Simulation summary

With r2SCAN, we obtain for Sn2CGe (space group P-4m2) a N(E) within ~0.2 eV of EF of 0.094 states/eV per atom, an arithmetic mean of the Voigt and Reuss shear moduli of 46.66 GPa, a VRH-averaged elastic modulus E of 117.2 GPa, an elastic modulus C11 of 142.4 GPa, an elastic modulus C12 of 41.60 GPa and an elastic modulus C13 of 55.83 GPa.